Simulation summary

Within PET-OMat-S (machine-learned potential), tetragonal Hf$_{2}$Ge in I4/mcm, #140 (uniaxially strained by +3% along [100]) is found to have a mean atomic volume of 20 Å³/atom.
Within SevenNet-l3i5+D3(BJ) (machine-learned potential), chalcopyrite SnZnN$_{2}$ in I$\bar{4}$2d, #122 (pressurized to 2.5 GPa) is found to have a mean atomic volume of 13 Å³/atom.
Mg2In2O5 in R3m (+3% uniaxial strain along [0001]) was studied in PBEsol+D3(BJ), where its mean atomic volume equals 13 Å³/atom.
KNaHgF6 in P312 was studied in r2SCAN meta-GGA, where its mean atomic volume equals 18 Å³/atom.